Computed values

rhombohedral Pt2NiCuAl2 (No. 160), neutral Al vacancy (site 1 of 2), 24-atom cell, chemical potentials of the pure elements by r2SCAN+SOC (remark: doubtful: it includes the strain energy of another functional's geometry) -> formation energy 3.06 eV
tetragonal Ga3AlN4 (No. 121), neutral Al on the Ga site (site 1 of 2), 32-atom cell, chemical potentials of the pure elements by r2SCAN -> formation energy -1.98 eV
Na3Mn2SbO6 (C2/m), neutral Sb vacancy, 48-atom cell, from the pure elements by PBEsol (remark: doubtful: two programs disagree under PBEsol) -> formation energy 0.25 eV
hexagonal La2AgSi3 (No. 187), neutral O interstitial, 24-atom cell, chemical potentials of the pure elements by PBEsol -> formation energy -3.73 eV